First-principles data

Compound & Case & Method & Remark & Decadic logarithm of the rate of uptake on H-terminated Si normalised to that on SiO2 (400 °C) & Decadic logarithm of the rate of uptake on H-terminated Si normalised to that on SiO2 (500 °C) & Decadic logarithm of the rate of uptake on H-terminated Si normalised to that on SiO2 (600 °C) \\
\hline
hydrogen-terminated silicon (100) (2×1, one hydrogen per dimer atom) compared to amorphous SiO2 with 4.1 OH groups per square nanometer & initial uptake of Si2H6 with no inhibitor, precursor pressure of 10 Pa & transition-state theory on optB88-vdW//r2SCAN+rVV10 (no better than guessing on published processes) & r2SCAN+rVV10 missed its lab check on sticking probabilities; first steps on ideal surfaces, not a film's selectivity; one patch of a glass that a learned potential made; the slab has a lower form; this approach missed its lab check on selectivity & -5.3 & -4.4 & -4.1 \\